Calculated properties

crystal  case  functional  t(E_pot,max) [fs]  PKA displacement magnitude Δr at maximum E_pot [Å]  minimum Sb–Sb distance reached in the cell [Å]  minimum Sb–Te pair separation r_min attained in the simulation box [Å]  minimum Te–Te distance reached in the cell [Å]
Sb2Te3  Sb primary knock-on atom (PKA), quintuple-layer tetradymite, 6 bonded Te, 140 atoms at 0 K with the r2SCAN+rVV10 lattice, PKA direction roughly 3° from [0001], 53° from pointing at a bonded neighbour, its line passing 2.2 Å from the Te atom 4.8 Å ahead, a single 4.38 eV recoil event  r2SCAN molecular dynamics  172.1  2.07  3.47  2.58  2.94